Computed values

amorphous In-Ga-Zn oxide (In:Ga:Zn = 1:1:4), In atom (bonded to 5 O at 2.10 to 2.27 Å), defect-free, quenched sample 3; r²SCAN (remark: such values missed their lab check, which had only other elements; a learned potential made the glass); ¹¹⁵In C_Q: -105 MHz; quadrupolar asymmetry: 0.79
amorphous mixed oxide of indium, gallium and zinc in the atomic proportions 2:2:1, In atom (bonded to 6 O at 2.10 to 2.57 Å), defect-free quenched configuration #8; r2SCAN with semicore states (remark: such values missed their lab check, which had only other elements; a learned potential made the glass); ¹¹⁵In C_Q: -194 MHz
monoclinic HfO2 (P21/c), vacancy-Zr pair (Va_{O}–Zr_{Hf}), 4-fold Hf-coordinated O site, mean distance 2.20 Å, total magnetic moment 1 μB for q = +1 and 0 μB for q = 0, metastable configuration for q = +1; r²SCAN; generalized coordinate change ΔQ, charge states +1/0: 2.71 amu^½ Å; maximum atomic displacement between charge states +1 and 0: 0.10 Å
CF adsorbed on bare Ru(0001), coverage 0.99 per nm², intact; r2SCAN+rVV10; surface preparation energy (distortion to the adsorption geometry): 0.20 eV; deformation energy of the adsorbate: 0.07 eV; interaction energy of the deformed adsorbate and surface: -5.79 eV; nonlocal dispersion component of E_ads: -0.18 eV; ΔZPVE upon adsorption: 0.09 eV; highest normal-mode wavenumber of the adsorbate in the harmonic approximation: 1112 1/cm
WSi2 (I4/mmm), stacking fault on (110), with a shift of 1/4[1-11], under 3% compressive strain along the plane's normal, counting the work against that constant stress; RPBE on r2SCAN geometries (remark: the same calculation in r2SCAN missed its lab check); planar fault energy: 347 mJ/m²
rutile O2Sn (P42/mnm), Al substituting for Sn; DD-RSH-CAM (remark: a further charge may be stable; this method missed its lab check); lowest stable charge state: -1 e
gaseous SnF4(OH2), name: aquatetrafluorotin; ωB97M-V//ωB97X-D3(BJ); contribution of tin 5s atomic orbitals to the molecular orbital holding the excess electron in the dissociated anion: 44 %; contribution of fluorine 2p atomic orbitals to the molecular orbital holding the excess electron in the dissociated anion: 33 %; contribution of tin 5p atomic orbitals to the molecular orbital holding the excess electron in the dissociated anion: 18 %; fraction of the fragmented anion's excess-electron orbital lying outside the occupied free-atom shells: 5 %; square root of the mean-square radius of the fragmented anion's excess-electron orbital: 1.8 Å
amorphous InGaZnO4 of low density (4.75 g/cm³), Zn atom (neighbours O at 1.81, 1.83 and 2.15 Å; nearest metal Ga at 3.22 Å; 4.5 Å from the defect) at an O vacancy (charge +1; the missing O was bonded to 3 In and 1 Ga; nearest metals In at 2.3 Å, Ga at 2.3 Å, In at 2.4 Å, In at 2.5 Å and In at 3.6 Å); HSE06 on r2SCAN geometries (remark: a learned potential made the glass; this form is never the stable one in HSE06); integrated s spin density within the atom's PAW sphere: -0.002 electrons; p-projected spin density integrated over the atomic PAW sphere: -0.002 electrons; d spin density integrated over the atom's PAW sphere: 0.002 electrons
Mg/Hf co-doped rocksalt AlN with 4.17% Mg and 4.17% Hf on the cation sites, zero stress, one Al44Mg2Hf2N48 special quasirandom structure (SQS); HSE06 on r2SCAN+rVV10 geometries (remark: this method missed its lab check); calculated band gap (counting any defect levels): 4.24 eV
clean (111) surface of copper, bis(ethylcyclopentadienyl)ruthenium adsorbed on a full inhibitor layer of pyridine (bound by pyridine → C5H4N* + ½ H2; 4.7 per nm²), supercell area of 1.48 nm²; transition-state theory on r2SCAN+rVV10 (remark: not checked against measurements; with estimated vibrations); common logarithm of k_des in s⁻¹ for the molecularly adsorbed species leaving intact at 150 °C: 12.1
hydroxylated anatase TiO2(001) with 4.7 terminal OH/nm², etch step *Ti + *OH + HF(g) + NH3(g) → *Ti-F + H2O(g) + NH3(g) (HF turning OH into H2O, with NH3 as the proton's relay), cell area 1.28 nm²; r2SCAN+rVV10 (remark: the saddle covers only a later part of the step); lower bound for the TS imaginary mode (magnitude): 202 1/cm
diamond cubic Si, Sb-C pair (Sb_{Si}–C_{Si}), charge 0, spin 1/2, about C3v symmetry, nucleus: Si with 4 Si at 2.34 to 2.36 Å, 6.38 Å from the atom with the most spin, mean of 3 alike; HSE; Voronoi spin population of the atom: 0.017 electrons; PAW-sphere s spin population of the atom: 0.001 electrons; p-projected spin magnetization within the atom's PAW sphere: 0.001 electrons; d-projected spin magnetization within the atom's PAW sphere: 0.002 electrons
the reaction RhCp(CO)2(g) + 5 NH3(g) → Rh(s) + 5 HCN(g) + 2 CO(g) + 15/2 H2(g); rev-vdW-DF2 (remark: this method missed its lab check, putting depositions too far uphill); electronic energy of reaction: 11.40 eV; Gibbs free energy of reaction at 200 °C and 1 bar partial pressure of each gas: 4.10 eV; Gibbs free energy of reaction at 300 °C and 1 bar partial pressure of each gas: 2.96 eV; Gibbs free energy of reaction at 400 °C and 1 bar partial pressure of each gas: 1.80 eV
amorphous mixed oxide of indium, gallium and zinc in the atomic proportions 4:2:3, In atom (bonded to 5 O; to 6 O without the defect; 2.56 Å from the defect) at an O vacancy (charge 0; the missing O was bonded to 3 In and 1 Zn; nearest metals Zn at 1.8 Å, In at 2.1 Å, In at 2.6 Å, In at 2.7 Å and Ga at 3.1 Å); r²SCAN (remark: such values missed their lab check, which had only other elements; a learned potential made the glass); ¹¹⁵In C_Q: -203 MHz; quadrupolar asymmetry: 0.88
α-cristobalite SiO2(101) with 4.9 single silanols per nm², reaction O-H* + BMe3 → O-BMe2* + CH4 (first ligand exchange), 1.63 nm² cell; transition-state theory on HSE06-D3(BJ)//r2SCAN+rVV10 with a CCSD(T) cluster correction (remark: r2SCAN+rVV10 missed its lab check on barriers); log10 of the number of barrier crossings per second per free site from the gas at 1 Torr and 100 °C: -8.9; log10 of the number of barrier crossings per second per free site from the gas at 1 Torr and 200 °C: -7.0; log10 of the number of barrier crossings per second per free site from the gas at 1 Torr and 300 °C: -5.8; log10 of the number of barrier crossings per second per free site from the gas at 1 Torr and 400 °C: -4.8; log10 k for the surface reaction of the adsorbed reactant (k in s⁻¹, 100 °C): -2.6; log10 k for the surface reaction of the adsorbed reactant (k in s⁻¹, 200 °C): 0.3
free pair of neutral lithium and mercury atoms, pair energy minus the sum of the isolated-atom energies, lowest state found; scalar-relativistic Hartree-Fock (remark: not checked against measurements); potential energy of interaction with the atoms 0.9 Å apart: 60.72 eV; potential energy of interaction with the atoms 1 Å apart: 40.17 eV; potential energy of interaction with the atoms 1.1 Å apart: 27.12 eV; potential energy of interaction with the atoms 1.2 Å apart: 18.74 eV; potential energy of interaction with the atoms 1.3 Å apart: 13.23 eV; potential energy of interaction with the atoms 1.4 Å apart: 9.506 eV
SiH3OC(CH3)(CHC(CH3)(O))* → SiH2OC(CH3)(CHC(CH3)(O))* + H* on Pt(111); harmonic transition-state theory on optB88-vdW//rev-vdW-DF2 (remark: the same calculation in rev-vdW-DF2 missed its lab check on barriers; it probably has a faster way to split; the saddle is mainly another motion than the bond's breaking); log10 of the reverse rate constant in s⁻¹ at 300 °C, per site at unit coverages: -2.0; log10 of the reaction probability per gas-surface collision at 300 °C: 0.0
monoclinic O2Zr, La substituting for Zr, charge 0, spin 1/2, about C1 symmetry, nucleus: Zr with 7 O at 2.01 to 2.34 Å, 2.12 Å from the atom with the most spin; r2SCAN on HSE06 geometries (remark: a lower, rearranged state exists); quadrupolar coupling constant of ⁹¹Zr: -43.6 MHz; Voronoi spin population of the atom: -0.013 electrons
the gas-phase reaction TiCl3(NHiPr) → TiCl3(NH2) + propene; ωB97M-V//PBE0-D3(BJ) (remark: not checked against measurements); ΔH_rxn at 298 K: 84.6 kJ/mol; Gibbs free energy of reaction at 298 K and 1 bar: 27 kJ/mol; Gibbs free energy of reaction at 500 K and 1 bar: -14 kJ/mol; Gibbs free energy of reaction at 700 K and 1 bar: -56 kJ/mol
brookite TiO2 with 1 substitutional Ca_Ti and 1 V_O in 16 formula units, most stable arrangement identified, cell fully relaxed at 0 GPa; HSE06 on r2SCAN+rVV10 geometries (remark: the same calculation in r2SCAN+rVV10 missed its lab check; the rutile cell can't hold a distortion that may lower it; these methods wrongly put other TiO2 phases below rutile; the brookite cell's phonons weren't tested); ΔE vs. rutile: -72.4 meV per formula unit
interstitial O in amorphous Ga-Zn oxide (Ga:Zn = 1:2), at a site where it rests at charge 0 as a peroxide ion, with O bonded to Ga at 1.95 Å, Zn at 2.07 Å, Zn at 2.25 Å, and O bonded to Zn at 2.07 Å, Zn at 2.09 Å; DD-PBE0 (remark: a learned potential made the glass; not checked against measurements, and a related check on crystals missed; a single hole may be bound too weakly; one site in one model); transition level ε(0/-1) measured down from the CBM: 1.93 eV; transition level ε(-1/-2) measured down from the CBM: 2.16 eV; transition level ε(0/-1) measured from the VBM: 2.05 eV; transition level ε(-1/-2) measured from the VBM: 1.82 eV
gas-phase reaction Si(nPr)(OMe)3 + H2O → Si(nPr)(OH)(OMe)2 + MeOH; PBE0-D3(BJ) (remark: not checked against measurements; the barrier from the reactants' complex may be much higher); single-step enthalpy of the transition state relative to separated reactants at 298 K: 88.4 kJ/mol; single-step activation entropy from isolated reactants at T = 298 K, p = 1 bar: -187 J/(mol K)
thermal ALD of Mo on the Mo(110) surface from alternating pulses of Mo(CH2CHCH2)4 and 1,3-cyclohexadiene (CHD), doses: 10 Pa for 2 s then 100 Pa for 10 s, with 5 s purges, chd: 1,3-cyclohexadiene; a mean-field microkinetic model on r2SCAN+rVV10//rev-vdW-DF2 (worse than guessing on published processes) (remark: this model missed its lab check; the precursor already loosens a ligand as it lands; the model has no sink for the precursor's carbon, so any that stays limits growth; no growth of Mo, with solid C favoured; that may be false, as this functional puts deposition too far uphill); net growth per cycle (GPC) of Mo at 200 °C: 0.00 atoms/nm²; net growth per cycle (GPC) of Mo at 300 °C: 0.00 atoms/nm²; net growth per cycle (GPC) of Mo at 400 °C: 0.00 atoms/nm²
the gas-phase abstraction Ir(MeCp)(chd) + OH → Ir(cyclo[C(CH2)CHCHCHCH])(chd) + H2O, chd: 1,3-cyclohexadiene; PBE0-D3(BJ)//ωB97X-D3(BJ) (remark: the same calculation in ωB97M-V missed its lab check on transition metals' reaction enthalpies); ΔrH(298 K): -106.4 kJ/mol
gas-phase reaction [AlH2(NMe2)]2 → 2 AlH2(NMe2); a collision-limit estimate on ωB97M-V//PBE0-D3(BJ) (remark: not checked against measurements); log10(k∞,max/s⁻¹) at 200 °C: -5.7; log10(k∞,max/s⁻¹) at 300 °C: -1.3; log10(k∞,max/s⁻¹) at 400 °C: 1.7
second intermediate in the aqueous cleavage of the Ge-Cl bond of Ge(OH)3-Cl by H3PO4, 3 further explicit waters, etchant at 1 mol/L, associative path; at this point: adduct; ωB97M-V/SMD//B3LYP-D4; Ge–Cl(leaving group) Wiberg bond index: 0.61; q_IAO(central Ge): 1.63 e; charge of the departing Cl atom in the intrinsic atomic orbital basis: -0.47 e
gas-phase reaction AlH3(NEtMe2) → AlH3 + NEtMe2; a collision-limit estimate on CCSD(T)//PBE0-D3(BJ) (remark: not checked against measurements); log10(k∞,max/s⁻¹) at 200 °C: 3.1; log10(k∞,max/s⁻¹) at 300 °C: 5.6; log10(k∞,max/s⁻¹) at 400 °C: 7.4
free-standing Al2O3(100) (θ parent phase, C2/m, thickness of 3 cation layers), indices defined for lattice constants 11.8, 2.9, 5.6 Å, nothing adsorbed; one-shot HSE06 on r2SCAN+rVV10 orbitals and geometries (remark: not checked against measurements); surface energy σ (mean of both faces): 1.00 J m-2; energy relative to the bulk α (corundum, R-3c) phase: 384.9 meV per cation; energy of the crystal that it was cut from relative to the bulk α (corundum, R-3c) phase: 45.1 meV per cation
gaseous (SiMe2OMe)2O⁻, doublet, in loosely held pieces, anion of: 1,3-dimethoxytetramethyldisiloxane; ωB97X-D3(BJ) (remark: the ion is at best metastable); least positive oxygen partial atomic charge (Hirshfeld): -0.55 e; highest Hirshfeld charge on any O atom: -0.30 e; least positive silicon partial atomic charge (Hirshfeld): 0.39 e; highest Hirshfeld charge on any Si atom: 0.48 e; integrated spin density on each O atom (Hirshfeld partitioning): 0.00; integrated spin density on each Si atom (Hirshfeld partitioning): 0.00
interstitial H near the interface of amorphous ZrO2 on amorphous SiO2, 4.6 Å into the amorphous ZrO2 from interface 1, bonded to 1 O at charge +1, bonded to 3 Zr at charge -1, Fermi level at the VBM of amorphous ZrO2, against H2 molecules; HSE (remark: one site in one model; its depth differs with its charge; not checked against measurements); formation energy for a defect charge of -1: 4.27 eV
amorphous mixed oxide of indium, gallium and zinc in the atomic proportions 1:3:2, O atom (bonded to 1 In, 1 Ga and 1 Zn; 3.83 Å from the defect) at interstitial H (charge +1; as a hydroxyl; nearest metals Ga at 2.4 Å, In at 2.7 Å, In at 2.7 Å, Ga at 3.0 Å and Zn at 3.3 Å); LAK on r2SCAN geometries (remark: such values missed their lab check; a learned potential made the glass; the sign means little, as η is near 1); ¹⁷O C_Q: -4.08 MHz
HfZrO4 (P-1), Pb on Zr's site, an ordered alloy; DD-RSH-CAM (remark: this charge state isn't settled); nearest-neighbour Pb–O distance, charge state +2: 2.07 Å; Pb displacement from the ideal lattice site, charge state +2: 0.23 Å; nearest-neighbour Pb–O distance, charge state 0: 2.09 Å; Pb displacement from the ideal lattice site, charge state 0: 0.04 Å; nearest-neighbour Pb–O distance, charge state -2: 2.24 Å; Pb displacement from the ideal lattice site, charge state -2: 0.12 Å